Simulation summary

With transition-state theory on HSE06-D3(BJ)//r2SCAN+rVV10, we obtain for the etch step (*N)2SnF2 + HF(g) + H2O(g) → (*N)SnF3···*NH + H2O(g) (HF adding across the Sn-N back bond, with H2O as the proton's relay; once the site has reacted with 1 HF; Sn in place of the reacting Si atom; the site also has a dative bond to *NH2) on β-phase Si3N4 (0001) surface functionalized with NH2 at 6.0 groups/nm² and NH at 6.0 groups/nm² (1.50 nm² slab model) (remark: r2SCAN+rVV10 missed its lab check on barriers; a proton is already shared or passed in the adsorbed state) a base-10 logarithm of the first-order rate constant in s⁻¹ for reaction of the adsorbed reactant at 25 °C of -0.4, a base-10 logarithm of the first-order rate constant in s⁻¹ for reaction of the adsorbed reactant at 250 °C of 4.6 and a base-10 logarithm of the first-order rate constant in s⁻¹ for reaction of the adsorbed reactant at 600 °C of 7.3.
With transition-state theory on ωB97M-V//r2SCAN+rVV10, we obtain for the etch step (*O)2Si(OH)2 + HF(g) → (*O)SiF(OH)2 + *OH (HF breaking the Si-O back bond) on amorphous SiO2 with 4.1 OH per nm² (at a site where one Si atom starts bonded to O at 1.60, O at 1.63, O at 1.64, O at 1.64 Å, 1.45 nm² cell) (remark: r2SCAN+rVV10 missed its lab check on barriers; one patch of a glass that a learned potential made; one site of one small amorphous model; the surface is metastable, as it has a lower form) a log10 of the first-order rate constant in s⁻¹ for reaction of the adsorbed reactant at 25 °C of -6.5, a log10 of the first-order rate constant in s⁻¹ for reaction of the adsorbed reactant at 250 °C of 1.6 and a log10 of the first-order rate constant in s⁻¹ for reaction of the adsorbed reactant at 600 °C of 6.0.